Calculated properties

* CaF2-type NiSi₂, (111) surface plane, 12.4 Å film: DFT (PBEsol) ⟨dNN⟩ 2.311 Å, film thickness (nucleus to nucleus) 10.66 Å, minimum interatomic distance 2.292 Å
* wurtzite CdS (space group P63mc), neutral Cd vacancy, 36-atom cell: r2SCANh theoretical largest gap near EF 1.828 eV, theoretical highest occupied to lowest unoccupied eigenvalue gap 0.194 eV, total spin magnetic moment of the cell 2 μ_B, maximum site-projected spin moment 0.206 μ_B [expt.: undoped CdS (wurtzite, P63mc): band gap 2.5 eV (bulk)]
* B2 KCl (space group Pm3̄m), (110) surface plane, 7.9 Å film: DFT (LDA) electron affinity χ 1.69 eV [expt.: KCl (Fm-3m): electron affinity 0.4 eV]
* VCo₂Al (space group Fm3̄m), (110) surface plane, 6.0 Å film: DFT (PBEsol) workfunction 4.76 eV